Computed values

1. monoclinic ordered MoAs1.5P0.5 [Cm, #8]: revPBE (remark: doubtful: it includes the strain energy of another functional's geometry) energy of mixing from MoP2 and MoAs2 in the C2/m structure 1.842 meV/atom